Simulation summary

According to r²SCAN+rVV10, the non-polar Pbcn phase of HfO2 with 3.12% of the cations replaced by Mg and 3.12% by W (fully relaxed Hf30MgWO64 supercell, one special quasi-random structure) has an average QTAIM atomic charge of Mg of 1.77 e, an average QTAIM atomic charge of Hf of 2.74 e, an average QTAIM atomic charge of W of 3.18 e and an average QTAIM atomic charge of O of -1.36 e.
According to RPBE on rescaled r²SCAN geometries, a freestanding 1.01 nm thick membrane with (110) surface orientation, made of Nb3Al [Pm-3n, No. 223] (11 atomic planes, Nb termination top and bottom, bulk-truncated d_12(Nb–Al) = 0.92 Å, 300 K, I ∥ [001]) (remark: not checked against measurements; functionals differ widely on its moments) has a G_ball/W of 7.01 G₀/nm, a Sharvin conductance per unit cross section G_Sh/A of 0.532 ×10¹⁵ S/m², a ballistic conductance per area normalized to the bulk value of 0.554 and a σ/σ_bulk in the constant relaxation time approximation with τ = τ_bulk of 0.368.
At the DFT (r2SCAN) level, substoichiometric polar Pca2_1 HfO2 with uncompensated oxygen vacancies occupying 3.12% of the O sublattice ((111) film at 0% biaxial strain, Hf32O62 cell, lowest unconstrained path found for polarization reversal in 32 formula units) (remark: not checked against measurements; a path that begins at a vacancy wasn't tried) shows a switching barrier E_b of 53.8 meV per formula unit.
At the r²SCAN+rVV10 level, a single H adatom on Ir(100) (remark: not checked against measurements) shows an adatom adsorption energy E_ads (gas-phase atom as zero, negative if bound) of -3.122 eV.
At the harmonic transition-state theory on RPBE//rev-vdW-DF2 level, the decomposition of surface-bound NH2 to surface-bound NH and hydrogen adatom on Rh(100) shows a log10(k_1/s⁻¹), forward step, T = 200 °C of 2.3, a log10(k_1/s⁻¹), forward step, T = 300 °C of 4.2, a log10(k_1/s⁻¹), forward step, T = 400 °C of 5.6 and a log10 of the site-normalized backward rate constant in s⁻¹ at unit coverages, 300 °C of 2.6.
At the rev-vdW-DF2 level, the band of the antisymmetric Mo-C stretch of C bonded to Mo and O (3 modes per cell) at the reacting site after the step Mo(CO)6 → Mo(CO)5* + CO* on bare aluminum (111) substrate (1.1 nm² surface cell) (remark: such values missed their lab check in r2SCAN+rVV10; the product may have lower forms) shows an intensity-weighted mean harmonic frequency of 391 1/cm.
At the rev-vdW-DF2 level, the band of the bend of OH bonded to Si (mixed with the motion of the slab's own bonds; Si-O stretch of OH bonded to Si; 9 modes per cell) on Si(111), with one OH on each top Si atom (1.2 nm² cell) (remark: an idealized termination) shows an intensity-weighted mean harmonic frequency of 928 1/cm.
At the DD-RSH-CAM level, a rhenium atom occupying a hafnium lattice site (Re_Hf) in ordered Hf0.5Zr0.5O2 [P-1, No. 2] (atomically ordered alloy) shows a nearest-neighbor Re-O distance (charge state +3) of 1.78 angstrom, an off-centre displacement of the Re atom at charge +3 of 0.05 angstrom, a nearest-neighbor Re-O distance (charge state +2) of 1.83 angstrom, an off-centre displacement of the Re atom at charge +2 of 0.05 angstrom, a nearest-neighbor Re-O distance (charge state +1) of 1.94 angstrom and an off-centre displacement of the Re atom at charge +1 of 0.04 angstrom.